[mBJ] Ga5Al3As7Sb (No. 6), neutral missing arsenic atom (VAs) (site 4 of 7), 32-atom simulation cell (remark: doubtful): net spin moment of the cell = 0.000 μB, largest spin moment on one atom = 0.000 μB
[HISS] MgVO3 (Cmcm), Al substituting for Mg, 1 in 6: computed gap between filled and empty levels = 2.916 eV, net spin moment of the cell = 7 μB, largest spin moment on one atom = 1.538 μB
[PBEsol] Zr2Co2Au (P4/mbm), (100) surface, 10.3 Å film: work function = 3.71 eV
[LDA] Hf2Cr3Ir intermetallic (No. 194): density of states within about 0.4 eV of the Fermi level = 0.914 states/eV per atom
[r2SCAN] orthorhombic lanthanum gallium oxide (No. 62), phosphorus at the oxygen position (PO) (site 2 of 2), 1 out of 24 (remark: doubtful: the cells may differ in a second way, such as a distortion that only some of them made, so their differences needn't come from the stated change): lattice constant a = 5.559 Å, lattice constant b = 7.902 Å, lattice constant c = 5.598 Å, mean distance from the doped site to its 2 nearest neighbours = 2.233 Å, change in volume per atom = 3.951 %
[rev-vdW-DF2] scandium aluminum chloride ScAlCl6 (No. 146), two-dimensional crystal, 1 monolayer: cleavage energy = 0.19 J/m2
[HSE06] β-MoGe2 (I4/mmm), Ta substituting for Ge, 1 in 18: density of states within about 0.4 eV of the Fermi level = 0.193 states/eV per atom
[HSE06] RuNi8 intermetallic (No. 139): magnetic moment = 0.98 μB/atom
[HSE12] Hf3In4 intermetallic (No. 127), (100) surface plane, 15.2 Å thin film (remark: doubtful: it includes the strain energy of another functional's geometry): surface energy = 1.50 J/m2
[r2SCAN] InGa4P4As (No. 8), silicon at the gallium position (SiGa) (site 3 of 4), 1 out of 12: substitution energy = 1.75 eV
[PBEsol+DMFT] Ca2PtPd3Ga4 intermetallic (No. 115), neutral calcium antisite on the palladium site (CaPd) (5-fold site), 30-atom simulation cell: largest lasting moment of a d shell in the paramagnet = 0.025 μB, largest instantaneous moment of a d shell = 0.714 μB
[LDA] zinc-blende indium(III) nitride, tungsten at the indium position (WIn), 1 out of 27 (remark: doubtful): net spin moment of the cell = 0.001 μB, largest spin moment on one atom = 0.000 μB
[HSE06] yttrium silver selenide YAgSe2 (No. 164), (11-20) surface plane, 4.0 Å thin film: surface energy = 0.37 J/m2
[HSE06] platinum(IV) sulfide (001) surface (No. 227), 7.5 Å thin film: computed smallest direct gap = 0.590 eV
[HSE06] WPtCu intermetallic (No. 129) (remark: doubtful: it includes the strain energy of another functional's geometry): formation energy = -0.18 eV/atom
[MACE-MPA-0 (machine-learned potential)] Sn4SiGe3 (No. 156): energy of mixing from SnGe and SnSi in the P63/mmc structure = 3.652 meV/atom
[r2SCAN] barium silver hafnium selenide BaAg2HfSe4 (No. 23): electron effective mass = 0.63 m_e
[PET-OMAD-S (machine-learned potential)] hafnium titanium nitride HfTiN2 (No. 166): volume = 10.4 Å³/atom
[r2SCAN] Ti3MoC4 (R-3m), neutral C vacancy (next to 6 Ti), 32-atom cell, from the pure elements: formation energy = 1.20 eV
[HSE06] Co3Pt4Ni2 intermetallic, thin film exposing the (100) face, ~8 Å thick, indexed on the ordered crystal's axes: work function = 4.34 eV
[PBEsol] In3Al3PAs5 (No. 146), neutral missing indium atom (VIn), 24-atom simulation cell (remark: doubtful: the moment doesn't fit the electron count, so bands are partly filled on this k-mesh): net spin moment of the cell = 0.582 μB, largest spin moment on one atom = 0.184 μB
[HSE06@PBE] Sn2SSe (Pmc21), sheet, 4 layers (remark: doubtful): ionization potential = 4.61 eV
[PBEsol] Ta3Mo4Cr intermetallic (No. 123), cobalt at the chromium position (CoCr), 1 out of 4: density of states within about 0.4 eV of the Fermi level = 0.639 states/eV per atom, spin polarisation near the Fermi level = 0.68 %, net spin moment of the cell = 1.515 μB, largest spin moment on one atom = 1.222 μB
[BEEF-vdW] In5N3P2 (No. 8): density of states within about 0.4 eV of the Fermi level = 0.089 states/eV per atom